DFT results

Q: What does OFR2 give for Rb substituting for Ba in Ba2CaReO6 in Fm-3m (1 in 8)?
A: The electronic density of states near the Fermi level (within about 0.4 eV) is 0.415 states/eV per atom.

Task: estimate the HSE06 result for a neutral vacant germanium site (site 8 of 8) in monoclinic ordered Sn0.375Si0.125Ge0.5 in Cm, monoclinic (supercell of 48 atoms) (remark: doubtful: a label or description may not fit the structure that was computed).
Answer: electronic density of states near the Fermi level (within about 0.4 eV) 0.123 states/eV per atom

Q: What does GAM give for neutral antisite iridium on the scandium sublattice in tetragonal Ir9HfSc2 in P4/mmm, tetragonal (supercell of 24 atoms)?
A: The electronic density of states near the Fermi level (within about 0.4 eV) is 0.812 states/eV per atom.

Task: estimate the vdW-DF-cx result for Sb substituting for Si in TiTa2Si2 in P4/mbm (1 in 12).
Answer: electronic density of states near the Fermi level (within about 0.4 eV) 0.444 states/eV per atom

Task: estimate the r²SCAN result for a neutral vacant tantalum site (8-fold site) in tetragonal Al2RhRu2Ta in P4mm, tetragonal (supercell of 48 atoms).
Answer: electronic density of states near the Fermi level (within about 0.4 eV) 0.634 states/eV per atom

Task: estimate the HSE06 result for nitrogen at the sulfur position in NiAs-type titanium(II) sulfide (1 in every 18 substituted).
Answer: electronic density of states near the Fermi level (within about 0.4 eV) 0.364 states/eV per atom

Q: What does PBEsol give for arsenic at the oxygen position in monteponite (cadmium(II) oxide) (3.7% As-doped)?
A: The electronic density of states near the Fermi level (within about 0.4 eV) is 0.130 states/eV per atom.

Q: What does r²SCAN give for aluminum at the gallium position in rhombohedral GaRh2Sc4 in R-3m, rhombohedral (1 in every 4 substituted)?
A: The electronic density of states near the Fermi level (within about 0.4 eV) is 0.563 states/eV per atom.